compound; symmetry; case; theory; result; experiment
YCu3S3; R-3, No. 148; -; hybrid DFT (HSE06); theoretical smallest valence-to-conduction band separation at the same k-point 2.52 eV; YCu3S3 (trigonal, P-3): band gap = 1.78 eV (conductivity)
MgTiPt2; P4/mmm; -; DFT (r2SCAN); K_0 162 GPa; -
Sr2Ti3O8; C2/m, No. 12; Y_Ti defect; r2SCAN, against HSE06's band edges; "donor ionisation energy (E_C − E_D) 3.46 eV; acceptor ionisation energy (E_A − E_V) 1.05 eV; depth of the defect's deepest level from the nearer band edge 1.05 eV"; -
Sc5SiSe5; C2/m; -; DFT (r2SCAN); "ρ 4.44 g/cm³; energy above the convex hull of competing phases 0 meV per atom; cohesion energy 5.16 eV per atom; D(E_F) 0.23 per eV per atom"; -
ordered Sn0.5Ge0.5O2; P21/c, No. 14; -; DFT (r2SCAN); E_form -1.81 eV per atom; -
TiMoRe2; Fm-3m, No. 225; -; r2SCAN+rVV10; net magnetic moment μ 0.00 Bohr magnetons per atom; -
YCu4Au8; I4/mmm, No. 139; -; DFT (r2SCAN); net magnetic moment μ 0.00 Bohr magnetons per atom; -
Dy2Rh3Si5; C2/c, No. 15; (20-1) surface plane; DFT (r2SCAN); vacuum work function 4.13 eV; -